[the study of doping limits (r²SCAN+rVV10, against HSE06's band edges)] ScBiSe₃ (R3m, rhombohedral): p-type doping limit above the valence-band top = -0.23 eV, n-type doping limit below the conduction-band bottom = 0.72 eV
[r²SCAN+rVV10] BiIn₂Se (P3̄m1, trigonal), (112̄1)-oriented surface: work function = 4.40 eV
[r2SCAN] GaV (P4/mmm, tetragonal): volume = 14.4 Å³/atom
[r²SCAN+U+rVV10] VSnO₄ (I4₁md, tetragonal), (100)-oriented surface: ionization potential = 5.72 eV
[r2SCAN] alpha-SrSiO3 (C2/c), interstitial B (remark: with the framework broken): binding energy of one added B atom = -4.06 eV
[r2SCAN] NiWP₂ (P6₃/mmc, hexagonal), (101̄4)-oriented surface: adsorption energy of H by r2SCAN = -0.93 eV, adsorption energy of S by r2SCAN = -1.902 eV, adsorption energy of H less that of S by r2SCAN = 0.98 eV
[r²SCAN+rVV10] InZr₃N (Pm3̄m, cubic): volume = 18.2 Å³/atom
[HSE06] Au₂SrP₄ (Fddd, orthorhombic): computed least direct gap = 0.91 eV, computed band gap with spin-orbit coupling = 0.45 eV
[r2SCAN] InMoTi₂ (P4/mmm, tetragonal): volume = 17.4 Å³/atom
[r2SCAN] BaTa2V2O11 (R-3m), (0001) surface: adsorption energy of whole H2 in r2SCAN = -0.11 eV
[the study of a defect in HSE06 (with r²SCAN's lattice and size correction)] CuZn2AlSe4 (I-42m), interstitial C: defect's donor level by HSE06, below the conduction-band bottom = 1.43 eV, defect's acceptor level by HSE06, above the valence-band top = 1.56 eV, defect's deepest level by HSE06, from the nearer band edge = 0.83 eV
[PET-OMat] PtSr₂N₂ (I4/mmm, tetragonal), temperature: 1200: difference between the largest and the smallest expansion along the cell's axes, from 300 K to 1200 K, in dynamics under a universal potential = 19.6 10⁻⁶/K
[r2SCAN] Hf₂Ba₃O₇ (I4/mmm, tetragonal), Va_{O}⁰ defect: energy of a vacancy of the most electronegative element = 6.74 eV, change of the net moment by a vacancy = 0.00 μB
[r2SCAN] Ti₂ZrN₂ (R3̄m, rhombohedral), Va_{N}⁰ defect, nitrogen chemical potential at its upper limit: formation energy = 4.09 eV
[r2SCAN] Sn₃AuSr (I4mm, tetragonal), (100)-oriented surface: work function = 3.78 eV
[r2SCAN] AlNi₆Ge (P4/mmm, tetragonal): formation energy = -0.34 eV/atom
[r2SCAN] Pd₃MnGe₂ (Pnma, orthorhombic): volume = 15.1 Å³/atom
[r2SCAN] Li₂C₂O₄ (P2₁/c, monoclinic): computed band gap = 3.78 eV
[r²SCAN+rVV10] GaPdMgLi (F4̄3m, cubic), (111)-oriented surface: surface energy = 1.06 J/m2
[r²SCAN, against HSE06's band edges] CoSb2-type IrN₂, Clᵢ defect: defect's deepest level, from the nearer band edge = 0.11 eV
[HSE06] AgCd2InS4 (Cm): computed band gap = 1.23 eV
[r2SCAN] GaCu₂S₃ (Cc, monoclinic), (010)-oriented surface: surface energy = 0.57 J/m2
[r2SCAN] Li4Sn3S8 (R-3m): magnetic moment = 0.00 μB/atom
[r2SCAN] ScSe₂ (C2/m, monoclinic): density = 4.59 g/cm³, energy above competing phases = 58 meV/atom, cohesive energy = 4.61 eV/atom